Calculated properties

Compound & Symmetry & System & Functional & Remark & Result & lab value \\
\hline
Sn3Ge3N8 & R3 & +1.6% biaxial strain in the (0001) plane, other dimensions held & PET-MAD-S 1.6 (machine-learned potential) & - & total energy per atom referenced to zero strain 7.098 meV/atom; average of the two in-plane principal stresses (tension taken as positive) 5.322 GPa & - \\
zirconium dioxide & No. 137 & +2.4% equibiaxial strain in (001) & GGA-PBE & - & total energy per atom referenced to zero strain 21.05 meV/atom; average of the two in-plane principal stresses (tension taken as positive) 11.80 GPa & - \\
Zr$_3$Ti$_4$N$_7$ & No. 71 & - & GGA-PBEsol & - & calculated bandgap energy 0.00 eV & - \\
Al$_2$PAs & No. 115 & - & GGA-PBEsol & doubtful & m$_e$* 0.32 mₑ & - \\
NaLaHf2O6 & Amm2 & - & GGA-PBEsol & doubtful: it includes the strain energy of another functional's geometry & ΔE$_f$ -3.33 eV per atom & - \\
rock-salt SnSe & Fm-3m & - & rev-vdW-DF2 & - & ΔE$_f$ -0.48 eV per atom & SnSe (Pnma): formation enthalpy -0.466 eV/atom (298 K) \\
HfPtS$_4$ & - & 2D sheet, biaxial strain ε$_∥$ = +1% & PET-MAD-S 1.6 (machine-learned potential) & - & total energy per atom referenced to zero strain 1.730 meV/atom; mean in-plane stress (σ$_{xx}$ + σ$_{yy}$)/2 (negative in compression) 0.751 N/m & - \\
HfZrTi2O8 & C222 & +3% uniaxial strain along [010] & PET-MAD-S 1.6 (machine-learned potential) & - & atomic volume 12.9 Å3/atom & - \\
CrSBr & - & sheet & GGA-PBE & doubtful & m$_e$* 0.35 mₑ & - \\
Li$_2$CrCoP$_2$ & No. 115 & - & PET-OMat-S (machine-learned potential) & - & ΔE$_f$ -0.62 eV per atom & - \\
Ba2In2O5 & Ima2 & -0.75% uniaxial strain along [100] & PET-MAD-S 1.6 (machine-learned potential) & - & total energy per atom referenced to zero strain 0.285 meV/atom; σ$_{uniaxial}$ (tensile > 0) -0.697 GPa & - \\
Hf3ZrTi4Si8 & Pm & - & WC & doubtful: it includes the strain energy of another functional's geometry & ΔE$_f$ -0.86 eV per atom & - \\
In2GaAsSb2 & P3m1 & at 3 GPa & PET-OMat-S+D3(BJ) (machine-learned potential) & - & atomic volume 29.1 Å3/atom & - \\
lithium hydride & No. 225 & - & GGA-PBE & - & theoretical density 0.826 g/cc; average nearest-neighbour interatomic distance 1.999 Å; cell length a 3.998 Å; mean bond length between the Li site and its 6 nearest neighbours 1.999 Å & density 0.8 g/cm³ (rock-salt), a = 4.071 Å (rock-salt, single crystal, 298 K, deuteride, 6LiD isotopic composition, x-ray diffraction) \\
Mn$_2$CoNi$_5$ & No. 47 & - & SCAN & - & magnetization M 1.52 μB/atom & - \\
NbP & I41md & -3% biaxial strain in the (110) plane & PET-OMat-S (machine-learned potential) & - & atomic volume 15.4 Å3/atom & - \\
Pt4GeSi3 & Pm & -1.5% uniaxial strain along [010] & r2SCAN meta-GGA & - & N(E) within ~0.2 eV of E$_F$ 0.219 states/eV per atom & - \\
Cu$_3$In$_2$AlO$_6$ & No. 12 & +1% uniaxial deformation along [100] & optB88-vdW & - & total energy per atom referenced to zero strain 0.875 meV/atom; σ$_{uniaxial}$ (tensile > 0) 2.209 GPa & - \\
indium(III) chloride & - & 2D sheet, in the InBr$_3$ lattice & GGA-PBEsol & - & m$_e$* 0.76 mₑ & - \\
SnSSe & C2/m & -0.5% uniaxial strain along [010] & r2SCAN+rVV10 & doubtful: the k-points may have missed a band edge, or a crossing of bands & m$_h$* (harmonic average over directions) 0.689 mₑ & - \\
Mg$_3$Ti$_2$O$_7$ & No. 36 & - & GGA-PBEsol & - & m$_h$* (harmonic average over directions) 0.996 mₑ & - \\
WTiCV & No. 160 & - & PET-MAD-S 1.6 (machine-learned potential) & - & atomic volume 13.0 Å3/atom & - \\
FeB2SnO6 & P-1 & - & r2SCAN meta-GGA & - & magnetization M 0.40 μB/atom & - \\
W$_2$NbCrN$_4$ & No. 156 & - & r2SCAN meta-GGA & - & cell length a 2.840 Å; lattice parameter c 22.45 Å; theoretical density 12.04 g/cc; average nearest-neighbour interatomic distance 2.130 Å; minimum first-shell distance around W 2.116 Å; d$_{max}$ from W to its first coordination shell 2.263 Å & - \\